Computed values

With Stillinger-Weber (force field), we obtain for Cd<sub>2</sub>HgS<sub>2</sub>Se (P3m1) ((0001)-plane biaxial strain: +1.6%) (remark: without LO-TO splitting) a highest zone-center phonon of 362 cm-1.

With DFT-LDA, we obtain for PbGe<sub>5</sub> (I-4m2) (remark: without LO-TO splitting) a highest zone-center phonon of 266 cm-1.

With SevenNet-l3i5 (machine-learned potential), we obtain for BaAg2ZrTe4 (Cmm2) (+2% uniaxial strain along [100]) (remark: without LO-TO splitting) a highest zone-center phonon of 228 cm-1.

Calculations on ZnCuO2 (P4/mmm) with MACE-MPA-0 (machine-learned potential) (remark: without LO-TO splitting) yield a highest zone-center phonon of 379 cm-1.

Measurements on GeO2 (rutile, P42/mnm) find a highest zone-centre phonon of 870 cm⁻¹ (single crystal, B2g, Raman). Calculations on β-quartz GeO<sub>2</sub> (P6<sub>2</sub>22) with rigid-ion Morse (force field) (remark: without LO-TO splitting) yield a highest zone-center phonon of 1048 cm-1.

Calculations on La2Si2O7 (P21/m) (+1.5% biaxial strain in the (001) plane, other dimensions held) with r²SCAN (remark: without LO-TO splitting) yield a highest zone-center phonon of 1004 cm-1.

Calculations on NbVWS<sub>8</sub> (Cm) with PET-MAD-S 1.6 (machine-learned potential) (remark: without LO-TO splitting) yield a highest zone-center phonon of 598 cm-1.

With PET-OMat-S (machine-learned potential), we obtain for In2GaAsSb2 (P3m1) (-1% uniaxial strain along [1-100]) (remark: without LO-TO splitting) a highest zone-center phonon of 199 cm-1.

With PET-OMAD-S (machine-learned potential), we obtain for ZnIn2Se4 (I-4) (-1% biaxial strain in the (001) plane) (remark: without LO-TO splitting) a highest zone-center phonon of 217 cm-1.

Calculations on InScN<sub>2</sub> (I-42d) with PET-OMAD-S (machine-learned potential) (remark: without LO-TO splitting) yield a highest zone-center phonon of 599 cm-1.

With MACE-MPA-0 (machine-learned potential), we obtain for antifluorite Rb<sub>2</sub>S (Fm-3m) (biaxially strained by -3% in the (001) plane, cell otherwise fixed) (remark: without LO-TO splitting) a highest zone-center phonon of 153 cm-1.

Calculations on CsCl-type GdCd (Pm-3m) (on the lattice of CaCd) with PET-OMat-S (machine-learned potential) (remark: without LO-TO splitting) yield a highest zone-center phonon of 94 cm-1.

With GGA-PBEsol, we obtain for InAlAsSb (P-4m2) (remark: without LO-TO splitting) a highest zone-center phonon of 330 cm-1.

With PBE+D3(BJ), we obtain for Ga<sub>4</sub>TeSe<sub>3</sub> (P3m1) (remark: without LO-TO splitting) a highest zone-center phonon of 302 cm-1.

With MACE-MPA-0 (machine-learned potential), we obtain for InGa<sub>5</sub>N<sub>5</sub>Sb (P3m1) (remark: without LO-TO splitting) a highest zone-center phonon of 670 cm-1.

With PET-OMAD-S (machine-learned potential), we obtain for WCu (P4/mmm) (-1% biaxial strain in the (001) plane) (remark: without LO-TO splitting) a highest zone-center phonon of 234 cm-1.

With GGA-PBEsol, we obtain for Cu<sub>2</sub>ScAlO<sub>4</sub> (P-3m1) (remark: without LO-TO splitting) a highest zone-center phonon of 760 cm-1.

With GGA-PBEsol, we obtain for AgIn (P-6m2) (remark: without LO-TO splitting) a highest zone-center phonon of 158 cm-1.

With EAM (force field), we obtain for NiAg (R-3m) (remark: without LO-TO splitting) a highest zone-center phonon of 225 cm-1.

With GGA-PBE, we obtain for ScZnTl (P63/mmc) (remark: without LO-TO splitting) a highest zone-center phonon of 231 cm-1.

Calculations on MoVN<sub>2</sub> (P4/mmm) with PET-OMAD-S (machine-learned potential) (remark: without LO-TO splitting) yield a highest zone-center phonon of 548 cm-1.

Calculations on PbZnSSe (R3m) (in the PbCdSSe lattice) with BLYP (remark: without LO-TO splitting) yield a highest zone-center phonon of 251 cm-1.

Calculations on hcp Cu (P6<sub>3</sub>/mmc) ((11-20)-plane biaxial strain: -2.4%) with GGA-PBE (remark: without LO-TO splitting) yield a highest zone-center phonon of 281 cm-1.

Calculations on ZnSnN<sub>2</sub> (R-3m) (in the ZnGeN<sub>2</sub> lattice) with PET-OMAD-S+D3(BJ) (machine-learned potential) (remark: without LO-TO splitting) yield a highest zone-center phonon of 693 cm-1.